hexagonal NbPtGe in P-6m2, no. 187, Ge_Nb^0, 36-atom cell, from the pure elements by rev-vdW-DF2 (remark: doubtful: it includes the strain energy of another functional's geometry) => E_form 1.5 eV
Y3Ge2 in P4/mbm by r2SCAN+SOC (remark: doubtful: it includes the strain energy of another functional's geometry) => formation enthalpy -0.9 eV per atom
trigonal Al5BN3As3 in P3m1, no. 156, V_N^0 (site 1 of 3), 48-atom cell, from the pure elements by r2SCAN => E_form 3.8 eV
(100)-oriented tetragonal Sr2Pd2Ag surface in P4/mbm, no. 127, 11.1 Å film by HSE06 => density of electronic states g(E) within roughly 0.2 eV on either side of the Fermi level 0.321 states/eV per atom
tetragonal Ca2Sc2Sb2P in I4/mmm, no. 139 by HSE06 => density of electronic states g(E) within roughly 0.2 eV on either side of the Fermi level 0.525 states/eV per atom
rhombohedral B13C2, In_B (next to 2 C), 1 in 26 by PBEsol => density of electronic states g(E) within roughly 0.4 eV on either side of the Fermi level 0.124 states/eV per atom
rhombohedral NaBa3BiO6 in R-3c, no. 167, F_O, 1 in 24 by LDA => computed HOMO-LUMO energy gap ΔE_HL 0.167 eV
trigonal SrCa2O3 in P-3m1, no. 164, Br_O (next to 3 Ca and 3 Sr), 1 in 12 by HSE06 => computed largest energy gap near the Fermi level 4.476 eV, computed HOMO-LUMO energy gap ΔE_HL 0.000 eV